Calculated properties

| formula | symmetry | system | theory | electron effective mass [electron masses] |
|---|---|---|---|---|
| Y4GaAlN6 | C2/m | on the lattice of Y4GaScN6 | mBEEF | 0.38 |